With rev-vdW-DF2, we obtain for Ru(CH3)Cl(CO)3 on Al/Ru-terminated RuAl(110) a shortest Ru-Al distance (adsorbate Ru, surface Al) of 2.59 Å, a shortest bond from adsorbate Ru to surface Ru of 2.69 Å, a shortest C-Ru distance (adsorbate C, surface Ru) of 1.99 Å, a shortest C-Al distance (adsorbate C, surface Al) of 2.32 Å, a shortest O-Ru distance (adsorbate O, surface Ru) of 2.24 Å and a shortest Cl-Ru distance (adsorbate Cl, surface Ru) of 2.50 Å.